- a-SiO₂ with a surface OH coverage of 4.1 per nm², reaction O-H* + Ru(dmbd)(CO)3 → O-Ru(CO)3(dmbd·H)* (Ru(dmbd)(CO)3 = tricarbonyl(2,3-dimethylbutadiene)ruthenium) at a full inhibitor layer of trimethoxy(propyl)silane (bound by Si(nPr)(OMe)3 + H* → SiC5H13O2* + CH4O; 2.8 per nm²), less one molecule per cell,, 1.45 nm² cell: rev-vdW-DF2//r2SCAN+rVV10 (remark: not checked against measurements; an unconfirmed saddle; one patch of a glass that a learned potential made; the slab has a lower form) transition-state energy referenced to the reactants at infinite separation 1.29 eV, ETS − EIS, with the adsorbed state as initial state (IS) 2.15 eV